Formula  Symmetry  Method  Remark  Bulk elastic modulus [GPa]
Nb4C3N  Pm-3m  PET-OMat-S (machine-learned potential)  -  288
TiSF2  P4/mmm  PET-OMAD-S (machine-learned potential)  -  98
rhombohedral ScBi2FeO6  R3, No. 146  DFT (PBEsol)  not the ground state  110
trigonal MgGeN2  P3m1, No. 156  DFT (PBE)  -  127